rev-vdW-DF2 predicts that the In_Nb defect 3.3 Å beneath the Si-terminated (10-12) surface of NbSi2 (remark: this method missed its lab check on pure metals) has a substitution energy (In taken from gaseous InH3 minus 3/2 H2, Nb returned to solid Nb) of 1.73 eV and a segregation energy (from the like site 4.1 Å deep, negative if this site is favored) of -0.35 eV.